InLiS$_2$ in R$\bar{3}$m
functional: PBEsol
lowest Γ-point phonon frequency excluding acoustic modes (imaginary reported as negative): 147.1 cm^-1
average electronic part of the relative permittivity: 6.867
mean long-wavelength refractive index: 2.620
experiment: InLiS2 (Pna21): refractive index 2.1841 (single crystal, at 650 nm, least principal value, as-grown)

RbY2AgS4 in P-6m2
functional: PBEsol+SOC
lowest Γ-point phonon frequency excluding acoustic modes (imaginary reported as negative): -32.84 cm^-1

Mn$_2$As in P4/nmm
functional: PBEsol
lowest Γ-point phonon frequency excluding acoustic modes (imaginary reported as negative): 68.21 cm^-1

ordered IrPTe$_{0.25}$Se$_{0.75}$ in R3, on the lattice of Ir4As4TeSe3
functional: PBEsol
lowest Γ-point phonon frequency excluding acoustic modes (imaginary reported as negative): 110.7 cm^-1

LaAuS2 in R-3m
functional: PET-MAD-S 1.6 (machine-learned potential)
lowest Γ-point phonon frequency excluding acoustic modes (imaginary reported as negative): 47.97 cm^-1

ordered Zn$_{0.25}$Cd$_{0.75}$Te in P3m1
functional: r2SCAN
lowest Γ-point phonon frequency excluding acoustic modes (imaginary reported as negative): 24.62 cm^-1

SnCdCuAgS$_4$ in I$\bar{4}$
functional: r2SCAN
lowest Γ-point phonon frequency excluding acoustic modes (imaginary reported as negative): 44.31 cm^-1
lattice thermal conductivity (κ$_{xx}$ + κ$_{yy}$ + κ$_{zz}$)/3 at room temperature: 2.146 W m-1 K-1
lattice thermal conductivity κ$_⊥$ (normal to c) at room temperature: 2.270 W m-1 K-1
κ$_L$ along the c axis at room temperature: 1.897 W m-1 K-1
Tr(κ$_L$)/3 at room temperature with zero isotopic mass variance: 2.158 W m-1 K-1

Cs2KZrOF5 in I4mm
functional: SevenNet-l3i5 (machine-learned potential)
lowest Γ-point phonon frequency excluding acoustic modes (imaginary reported as negative): -33.63 cm^-1

PbLi$_2$F$_6$ in P$\bar{3}$1m
functional: SevenNet-0 (machine-learned potential)
lowest Γ-point phonon frequency excluding acoustic modes (imaginary reported as negative): 132.3 cm^-1

Al$_2$Ga$_3$BAs$_6$ in P3m1, -0.8% biaxial strain in the (0001) plane
functional: PBEsol
lowest Γ-point phonon frequency excluding acoustic modes (imaginary reported as negative): 39.92 cm^-1

wolframite-type MoNiO$_4$, -1.2% uniaxial strain along [100]
functional: r2SCAN
remark: not the ground state
lowest Γ-point phonon frequency excluding acoustic modes (imaginary reported as negative): 108.2 cm^-1

Pb2GeSi5 in P3m1
functional: r2SCAN
remark: metallic, and in good metals electrons carry most of the heat; the lattice part leaves out scattering by electrons, so may be too high
lowest Γ-point phonon frequency excluding acoustic modes (imaginary reported as negative): 33.20 cm^-1
lattice thermal conductivity (κ$_{xx}$ + κ$_{yy}$ + κ$_{zz}$)/3 at room temperature: 20.76 W m-1 K-1
lattice thermal conductivity κ$_⊥$ (normal to c) at room temperature: 25.81 W m-1 K-1
κ$_L$ along the c axis at room temperature: 10.66 W m-1 K-1
Tr(κ$_L$)/3 at room temperature with zero isotopic mass variance: 21.80 W m-1 K-1

In$_2$CsClBr$_2$ in I4/mmm
functional: r2SCAN
lowest Γ-point phonon frequency excluding acoustic modes (imaginary reported as negative): -34.97 cm^-1

Ca$_2$SrN$_2$ in P$\bar{3}$m1
functional: PBEsol
lowest Γ-point phonon frequency excluding acoustic modes (imaginary reported as negative): 81.31 cm^-1
average electronic part of the relative permittivity: 6.156
mean long-wavelength refractive index: 2.481

InCuTi$_4$C$_2$ in P$\bar{6}$m2
functional: PBEsol
lowest Γ-point phonon frequency excluding acoustic modes (imaginary reported as negative): 48.80 cm^-1

Sn$_2$CdPbTe$_4$ in C2/m
functional: PET-OMat-S (machine-learned potential)
lowest Γ-point phonon frequency excluding acoustic modes (imaginary reported as negative): 13.87 cm^-1

ordered Al$_{0.5}$Ga$_{0.5}$Sb$_{0.25}$As$_{0.75}$ in Pmm2, +1.5% biaxial strain in the (001) plane, other dimensions held
functional: r2SCAN
lowest Γ-point phonon frequency excluding acoustic modes (imaginary reported as negative): 61.47 cm^-1

Pb2Si3 in C2/m
functional: r2SCAN
remark: metallic, and in good metals electrons carry most of the heat; the lattice part leaves out scattering by electrons, so may be too high
lowest Γ-point phonon frequency excluding acoustic modes (imaginary reported as negative): 40.84 cm^-1
lattice thermal conductivity (κ$_{xx}$ + κ$_{yy}$ + κ$_{zz}$)/3 at room temperature: 8.418 W m-1 K-1
Tr(κ$_L$)/3 at room temperature with zero isotopic mass variance: 8.490 W m-1 K-1

HgSe in Pmmn
functional: PBEsol
lowest Γ-point phonon frequency excluding acoustic modes (imaginary reported as negative): 16.70 cm^-1

Zr$_2$HfS$_4$Se$_2$ in P$\bar{3}$m1
functional: rVV10
lowest Γ-point phonon frequency excluding acoustic modes (imaginary reported as negative): 20.49 cm^-1

InPd$_2$Pt in P4/mmm
functional: r2SCAN
lowest Γ-point phonon frequency excluding acoustic modes (imaginary reported as negative): 107.7 cm^-1

Ir$_2$LaGeSi in I4mm
functional: PET-OMat-S (machine-learned potential)
lowest Γ-point phonon frequency excluding acoustic modes (imaginary reported as negative): 106.5 cm^-1

Zr2Co2Ag in Immm
functional: EAM (force field)
remark: doubtful: it relaxed to a cell whose proportions differ from the given one's by over 8%
lowest Γ-point phonon frequency excluding acoustic modes (imaginary reported as negative): 13.87 cm^-1

ScLaF$_6$ in Fm$\bar{3}$m
functional: PBEsol
lowest Γ-point phonon frequency excluding acoustic modes (imaginary reported as negative): 27.63 cm^-1
average electronic part of the relative permittivity: 2.118
mean long-wavelength refractive index: 1.455
optical anisotropy Δn (n$_e$ − n$_o$): 0.000